Computed values

formula  symmetry  theory  formation energy from the elements [eV per atom]
Hf2Ni6Pt  C2/m  r2SCAN  -0.48